Computed values

Task: estimate the HSE06+D3 result for a 2D sheet of SbSeCl (space group #186) (N = 3 layers) (remark: doubtful).
Answer: ionization energy 7.09 eV

Q: What does DFT (PBEsol) give for hexagonal iron monogermanide?
A: The density of states within about 0.4 eV of the Fermi level is 0.879 states/eV per atom, the spin polarisation near the Fermi level is -55.28 % and the largest spin moment on one atom is 1.333 μB.
Experimentally, it has an ordered moment of 1.67 μB (hexagonal, for Fe, 4.2 K).

Q: What does HSE06 hybrid DFT give for N on the O site (N(O)) in anti-CdI2-type dititanium monoxide (space group #164) (1 out of 9)?
A: The density of states within about 0.4 eV of the Fermi level is 0.237 states/eV per atom.

Task: estimate the HSE03 result for the Hf4ZnGa(101) surface (space group #124) (8.1 Å thin film).
Answer: density of states within about 0.2 eV of the Fermi level 0.857 states/eV per atom

Task: estimate the DFT (PBEsol) result for the neutral Hf self-interstitial (Hf(i)) in HfZr6In (space group #123) (relative to the pure elements, supercell of 32 atoms).
Answer: formation energy 3.27 eV

Task: estimate the PET-OMat-S (machine-learned potential) result for Ba6PtNi (space group #163) (remark: without LO-TO splitting).
Answer: highest zone-center phonon frequency 105 cm-1

Task: estimate the HSE06 hybrid DFT result for AlGa3Se4TeS (space group #6).
Answer: computed band gap 2.68 eV

Task: estimate the r2SCAN meta-GGA result for a neutral In-on-Au antisite in Na3AuIn2 (space group Fd-3m) (24-atom cell, from the pure elements).
Answer: formation energy 0.78 eV

Q: What does WC give for Fe5Co3B8 (space group #8)?
A: The density of states within about 0.4 eV of the Fermi level is 0.718 states/eV per atom, the spin polarisation near the Fermi level is -58.70 % and the largest spin moment on one atom is 1.161 μB.

Q: What does DFT (PBEsol) give for P on the Te site (P(Te)) in HgZn3S3Te (space group #156) (1 out of 4) (remark: doubtful: the moment doesn't fit the electron count, so bands are partly filled on this k-mesh)?
A: The computed gap between filled and empty levels is 0.000 eV.

Task: estimate the GAM result for GdCo9Si2 (space group #141) (remark: doubtful: it includes the strain energy of another functional's geometry).
Answer: formation energy -0.28 eV/atom

Q: What does r2SCAN meta-GGA give for a neutral Ta-on-W antisite defect (Ta(W)) (next to 4 Ta, 1 V and 9 W) in TaVW4 (space group #123) (relative to the pure elements, supercell of 24 atoms)?
A: The formation energy is 0.21 eV.

Task: estimate the r2SCAN+D3(BJ) result for Ga substituting for Pt in CaPtF6 (space group R-3) (1 in 4).
Answer: net spin moment of the cell 1 μB and largest spin moment on one atom 0.148 μB

Q: What does r2SCAN+D3(BJ)-ATM give for Mg on the Sc site (Mg(Sc)) (3-fold site) in Sc3P (space group #62) (1 out of 24)?
A: The density of states within about 0.4 eV of the Fermi level is 0.889 states/eV per atom.

Task: estimate the HSE06 hybrid DFT result for RbLiCdTe2 (space group #119).
Answer: shear modulus (Hill average) 9.19 GPa, Young's modulus (Hill average) 23.68 GPa, elastic constant C11 45.20 GPa, elastic constant C12 5.58 GPa, elastic constant C13 9.20 GPa and elastic constant C33 30.55 GPa

Task: estimate the r2SCAN meta-GGA result for Na2MoF6 (space group #162).
Answer: volume 13.3 Å³/atom

Task: estimate the HSEsol result for Cr on the Ta site (Cr(Ta)) in A15 Ta3Sn (1 out of 24).
Answer: density of states within about 0.4 eV of the Fermi level 0.735 states/eV per atom

Task: estimate the HSE06 hybrid DFT result for O on the C site (O(C)) (site 1 of 2) in GeSi11C2 (space group #160) (1 out of 6) (remark: doubtful: this method may have relaxed the cell to another structure than the given one).
Answer: density of states within about 0.4 eV of the Fermi level 0.032 states/eV per atom

Q: What does CAM-B3LYP give for Rb4Mg4BiAs3 (space group #107) (remark: doubtful: it includes the strain energy of another functional's geometry)?
A: The energy of mixing from RbMgAs and RbMgBi in the P4/nmm structure is 15.33 meV/atom.

Task: estimate the r2SCAN meta-GGA result for a neutral F interstitial in matlockite-type BaFI (space group P4/nmm) (24-atom cell, from the pure elements).
Answer: formation energy -1.20 eV

Task: estimate the GAM result for the neutral Ag self-interstitial (Ag(i)) in La2YAg (space group #12) (relative to the pure elements, supercell of 32 atoms) (remark: doubtful: it includes the strain energy of another functional's geometry).
Answer: formation energy 1.26 eV

Task: estimate the r2SCAN meta-GGA result for the Pd3Au(100) surface (space group #139) (7.9 Å thin film).
Answer: mean distance to the nearest neighbour 2.772 Å, distance between the film's outermost nuclei 6.008 Å and shortest distance between two atoms 2.763 Å

Task: estimate the r2SCAN meta-GGA result for V5W3Sn (space group #44).
Answer: mean distance from W to its 2 nearest neighbours 2.535 Å

Q: What does r2SCAN meta-GGA give for a neutral P vacancy in In3AlN3P (space group P3m1) (32-atom cell)?
A: The density of states within about 0.4 eV of the Fermi level is 0.120 states/eV per atom.